First-principles data

* Ca2LaYGa4Si3Ge in #8: r2SCAN+SOC (remark: doubtful: it includes the strain energy of another functional's geometry) ΔE_mix vs. C2/m Ca2LaYGa4Si4 and C2/m Ca2LaYGa4Ge4 2.402 meV atom⁻¹
* Ca2LaYGa4SiGe3 in #8: LDA (remark: doubtful: it includes the strain energy of another functional's geometry) ΔE_mix vs. C2/m Ca2LaYGa4Si4 and C2/m Ca2LaYGa4Ge4 1.342 meV atom⁻¹